We ran PBE on the (101) face of CoSc₂ (space group I4/mcm, tetragonal) (d_slab = 10.5 Å) and found that its mean nearest-neighbour (NN) spacing is 2.571 Å, its film thickness measured between the outermost atomic centers is 8.931 Å and its shortest nearest-neighbor distance is 2.427 Å.

We ran PBE on the (100) surface of CsO3Cl (space group Pmn21) (6.6 Å film) and found that its mean nearest-neighbour (NN) spacing is 1.841 Å, its film thickness measured between the outermost atomic centers is 5.339 Å and its shortest nearest-neighbor distance is 1.504 Å.

When the (110) face of silicon diselenide (space group I4̄2d, tetragonal) (d_slab = 8.0 Å) is calculated with PBE, the mean nearest-neighbour (NN) spacing is 2.230 Å, the film thickness measured between the outermost atomic centers is 8.359 Å and the shortest nearest-neighbor distance is 2.094 Å.

We ran PBEsol on the (001) surface of rock-salt LiCl (space group Fm-3m) (7.7 Å film) and found that its mean nearest-neighbour (NN) spacing is 2.490 Å and its film thickness measured between the outermost atomic centers is 5.181 Å.

We ran PBEsol on the (110) face of Fe₂KS₃ (space group Cmcm, orthorhombic) (d_slab = 6.7 Å) (remark: doubtful) and found that its mean nearest-neighbour (NN) spacing is 2.276 Å, its film thickness measured between the outermost atomic centers is 5.294 Å and its shortest nearest-neighbor distance is 2.087 Å.

We ran PBE on the (010) face of BiCuSeTe (space group Pmc2₁, orthorhombic) (d_slab = 13.1 Å) and found that its mean nearest-neighbour (NN) spacing is 2.536 Å, its film thickness measured between the outermost atomic centers is 11.87 Å and its shortest nearest-neighbor distance is 2.392 Å.

When the (001) surface of B20 NiSi (space group P213) (4.5 Å film) is calculated with PBEsol, the mean nearest-neighbour (NN) spacing is 2.275 Å, the film thickness measured between the outermost atomic centers is 2.833 Å and the shortest nearest-neighbor distance is 2.257 Å.

We ran PBE on the (112̄0) face of CN₂Nb₂W (space group P3m1, trigonal) (d_slab = 7.4 Å) and found that its mean nearest-neighbour (NN) spacing is 2.126 Å, its film thickness measured between the outermost atomic centers is 5.827 Å and its shortest nearest-neighbor distance is 2.018 Å.

When the (110) surface of MnFe2Ni3 (space group Pmmm) (8.1 Å film) is calculated with PBEsol, the mean nearest-neighbour (NN) spacing is 2.413 Å, the film thickness measured between the outermost atomic centers is 6.529 Å and the shortest nearest-neighbor distance is 2.364 Å.

We ran PBE on the (100) face of AsGa₂InP₂ (space group Imm2, orthorhombic) (d_slab = 4.0 Å) and found that its mean nearest-neighbour (NN) spacing is 2.378 Å, its film thickness measured between the outermost atomic centers is 2.692 Å and its shortest nearest-neighbor distance is 2.313 Å.

When the (010) face of ordered Sn₀.₅Ge₀.₅Te (space group Cm, monoclinic) (d_slab = 8.6 Å) is calculated with PBEsol, the mean nearest-neighbour (NN) spacing is 2.821 Å, the film thickness measured between the outermost atomic centers is 6.647 Å and the shortest nearest-neighbor distance is 2.765 Å.

When a 2D sheet of ordered Zr₀.₅Ti₀.₅Te₂ (space group P2/m, monoclinic) (2-layer-thick film) is calculated with PBE+D3(BJ), the mean nearest-neighbour (NN) spacing is 2.793 Å, the height difference Δz between the highest and lowest atoms is 10.15 Å and the mean interlayer spacing ⟨d⟩ is 6.506 Å.

We ran PBE on the (101) face of β-tin (space group I4₁/amd, tetragonal) (d_slab = 17.0 Å) and found that its mean nearest-neighbour (NN) spacing is 2.990 Å, its film thickness measured between the outermost atomic centers is 14.06 Å and its shortest nearest-neighbor distance is 2.970 Å.

When the (10-10) surface of cinnabar-type HgSe (space group P3121) (13.5 Å film) is calculated with PBEsol, the mean nearest-neighbour (NN) spacing is 2.523 Å, the film thickness measured between the outermost atomic centers is 12.70 Å and the shortest nearest-neighbor distance is 2.503 Å.

We ran PBEsol on the (101̄0) face of N₂TiW (space group P3̄m1, trigonal) (d_slab = 4.9 Å) and found that its mean nearest-neighbour (NN) spacing is 2.038 Å, its film thickness measured between the outermost atomic centers is 3.648 Å and its shortest nearest-neighbor distance is 1.963 Å.

We ran PBEsol on the (100) face of BrCl₅Cs₂Sn (space group I4mm, tetragonal) (d_slab = 7.4 Å) and found that its mean nearest-neighbour (NN) spacing is 2.704 Å, its film thickness measured between the outermost atomic centers is 6.990 Å and its shortest nearest-neighbor distance is 2.425 Å.

We ran PBE on the (0001) face of In₂Li (space group P3̄m1, trigonal) (d_slab = 21.7 Å) and found that its mean nearest-neighbour (NN) spacing is 3.028 Å, its film thickness measured between the outermost atomic centers is 19.42 Å and its shortest nearest-neighbor distance is 2.996 Å.

We ran PBE+D3(BJ) on a 2D sheet of tungsten sulfoselenide (space group P3̄m1, trigonal) (5-layer-thick film) and found that its mean nearest-neighbour (NN) spacing is 2.452 Å, its height difference Δz between the highest and lowest atoms is 28.23 Å and its mean interlayer spacing ⟨d⟩ is 6.242 Å.

When the (112̄0) face of hexagonal close-packed osmium (d_slab = 12.4 Å) is calculated with PBE, the mean nearest-neighbour (NN) spacing is 2.638 Å, the film thickness measured between the outermost atomic centers is 10.80 Å and the shortest nearest-neighbor distance is 2.590 Å.

When the (110) face of FeMnPdSi (space group F4̄3m, cubic) (d_slab = 8.2 Å) is calculated with PBEsol, the mean nearest-neighbour (NN) spacing is 2.427 Å, the film thickness measured between the outermost atomic centers is 6.450 Å and the shortest nearest-neighbor distance is 2.307 Å.

When a 2D sheet of iron selenide (space group P4/nmm, tetragonal) (4-layer-thick film) is calculated with rev-vdW-DF2 (remark: doubtful), the mean nearest-neighbour (NN) spacing is 2.300 Å, the height difference Δz between the highest and lowest atoms is 19.29 Å and the mean interlayer spacing ⟨d⟩ is 5.494 Å.

We ran PBEsol on the (100) surface of PtGeSe (space group Pca21) (9.0 Å film) and found that its mean nearest-neighbour (NN) spacing is 2.410 Å, its film thickness measured between the outermost atomic centers is 7.566 Å and its shortest nearest-neighbor distance is 2.313 Å.

When the (111) face of Cu3Au-type MnZn₃ (d_slab = 8.8 Å) is calculated with PBE (remark: not the ground state), the mean nearest-neighbour (NN) spacing is 2.670 Å, the film thickness measured between the outermost atomic centers is 6.867 Å and the shortest nearest-neighbor distance is 2.652 Å.

We ran PBEsol on the (100) face of Si₂TiV (space group Immm, orthorhombic) (d_slab = 5.1 Å) and found that its mean nearest-neighbour (NN) spacing is 2.526 Å, its film thickness measured between the outermost atomic centers is 3.522 Å and its shortest nearest-neighbor distance is 2.467 Å.

When the (11-20) surface of HfTaC2 (space group R-3m) (9.6 Å film) is calculated with r2SCAN, the mean nearest-neighbour (NN) spacing is 2.165 Å, the film thickness measured between the outermost atomic centers is 7.939 Å and the shortest nearest-neighbor distance is 2.078 Å.

When the (100) face of BaFe₂OS₂ (space group Pmmn, orthorhombic) (d_slab = 3.8 Å) is calculated with PBEsol, the mean nearest-neighbour (NN) spacing is 2.036 Å, the film thickness measured between the outermost atomic centers is 2.461 Å and the shortest nearest-neighbor distance is 1.814 Å.

When the (110) surface of Pb3SnSeTe3 (space group P4/mmm) (6.4 Å film) is calculated with PBE, the mean nearest-neighbour (NN) spacing is 2.967 Å, the film thickness measured between the outermost atomic centers is 3.375 Å and the shortest nearest-neighbor distance is 2.818 Å.

We ran rev-vdW-DF2 on a sheet of GeSb2S2Te2 (space group R3m) (2 layers) and found that its mean nearest-neighbour (NN) spacing is 2.830 Å, its height difference Δz between the highest and lowest atoms is 23.36 Å and its mean interlayer spacing ⟨d⟩ is 13.22 Å.

When the (112̄0) face of AlBN₂ (space group P3m1, trigonal) (d_slab = 4.3 Å) is calculated with PBE, the mean nearest-neighbour (NN) spacing is 1.578 Å, the film thickness measured between the outermost atomic centers is 3.074 Å and the shortest nearest-neighbor distance is 1.430 Å.

When the (001) face of PdPtZn₂ (space group Cmcm, orthorhombic) (d_slab = 8.1 Å) is calculated with PBEsol, the mean nearest-neighbour (NN) spacing is 2.604 Å, the film thickness measured between the outermost atomic centers is 6.198 Å and the shortest nearest-neighbor distance is 2.583 Å.

We ran PBE on the (112̄0) face of dicalcium nitride (space group R3̄m, rhombohedral) (d_slab = 5.4 Å) and found that its mean nearest-neighbour (NN) spacing is 2.249 Å, its film thickness measured between the outermost atomic centers is 3.522 Å and its shortest nearest-neighbor distance is 2.192 Å.

When the (010) face of ordered CuIn₀.₅Al₀.₅O₂ (space group C2/m, monoclinic) (d_slab = 6.1 Å) is calculated with PBEsol, the mean nearest-neighbour (NN) spacing is 1.858 Å, the film thickness measured between the outermost atomic centers is 4.737 Å and the shortest nearest-neighbor distance is 1.765 Å.